Crystal; Space group; Theory; Volume per atom [Å³/atom]
Cs₂BeTiS₄; Fddd; r2SCAN+rVV10; 29
ZrRhZnIn; F4̄3m; DFT-r2SCAN; 17
Cs3Rb2TlCl6; C2/m; r2SCAN+rVV10; 38
Ba6As3S; P21/c; r2SCAN+rVV10; 39